Computed values

[revPBE+D3] zinc-blende CdTe (F-43m), (110) surface, 11.5 Å film: calculated band-gap energy = 1.49 eV; vs measured: bulk CdTe (F-43m): band gap = 1.45 eV (298 K)
[DFT-r2SCAN] 1T-SnSe2 (P-3m1, #164), two-dimensional crystal, layer count 1: IP = 6.29 eV
[MACE-MPA-0 (machine-learned potential)] Fe5Ni2 (C2/m), (100) surface, 12.2 Å film: surface formation energy = 2.28 J m⁻²
[DFT-PBEsol] InAl2P2As (P3m1), neutral As-on-Al antisite (next to 3 As and 1 P), 54-atom cell: average displacement of first-nearest-neighbor atoms away from the defect site = 0.115 Å, maximum host-atom displacement = 0.144 Å
[DFT-PBEsol] zircon-type LuPO4 (110) (I4_1/amd, #141), t_film = 7.2 Å: IP = 7.51 eV
[DFT-HSE06] α-cristobalite SiO2 (001) (P4_12_12, #92), t_film = 7.0 Å: IP = 9.32 eV; vs measured: SiO2 (amorphous): ionisation energy = 9.4 eV
[DFT-HSE06] CrI2Cl, two-dimensional crystal: IP = 7.06 eV
[DFT-PBEsol] Mg3SiGe2N6 (P31m, #157) (remark: doubtful): mean nearest-neighbour (NN) separation for germanium = 1.755 Å
[DFT (LDA)] InGaP2 (R3m, #160), mercury dopant on an indium site (Hg_In) (site 1 of 2), substitution level 1/8 (remark: doubtful: it includes the strain energy of another functional's geometry): substitutional energy = 1.13 eV
[WC] θ-Al2O3 (100), t_film = 22.9 Å: electron affinity (EA) = 2.69 eV; vs measured: Al2O3 (amorphous): electron affinity = 3 eV
[DFT (LDA)] MoGe (P6/mmm, #191): calculated band-gap energy = 0.00 eV
[DFT (LDA)] Rb2NiF6 (Fm-3m, #225): calculated band-gap energy = 1.72 eV
[r2SCAN+rVV10] Mo4SSe3Te4 (P3m1, #156), iron dopant on a molybdenum site (Fe_Mo) (next to 6 Te), substitution level 1/16: net spin magnetisation per cell = 2 Bohr magnetons, maximum local spin moment = 2.602 Bohr magnetons
[DFT-r2SCAN] WMoO6 (Pm, #6) (remark: doubtful: it includes the strain energy of another functional's geometry): E_form = -2.14 eV atom⁻¹
[DFT-PBE] GaInAsSb (P3m1), (11-20) surface, 8.6 Å film: calculated band-gap energy = 1.21 eV
[DFT-PBEsol] orthorhombic NiGe: near-Fermi-level density of states (DOS, window half-width ≈ 0.2 eV) = 0.273 states/eV per atom
[DFT-PBEsol] InGaS2, cadmium dopant on a gallium site (Cd_Ga) in a sheet, substitution level 1/9 (remark: doubtful): electron affinity (EA) = 5.94 eV
[DFT-HSE06] ZrSnS4 (P2/m, #10), two-dimensional crystal, N = 2 layers: calculated Eg^dir = 1.768 eV
[DFT-PBEsol] CoPdAs (Pnma), (001) surface, 10.4 Å film (remark: doubtful: it includes the strain energy of another functional's geometry): surface formation energy = 1.62 J m⁻²
[DFT-PBE] CoPdNi (100) (I4mm, #107), t_film = 5.3 Å: magnetic moment = 0.97 μ_B/atom
[HSE06@PBE] ZnCl2 (R-3m, #166), two-dimensional crystal, N = 3 layers: IP = 8.84 eV
[DFT-PBEsol] WN (10-10) (P6_3mc, #186), t_film = 7.5 Å: surface formation energy = 1.62 J m⁻²
[PW91] Ti2AuCu (P4mm), (110) surface, 9.0 Å film (remark: doubtful: it includes the strain energy of another functional's geometry): surface formation energy = 1.57 J m⁻²
[PET-OMat-S (machine-learned potential)] RuIr (P-6m2), (11-20) surface, 5.4 Å film: surface formation energy = 3.14 J m⁻²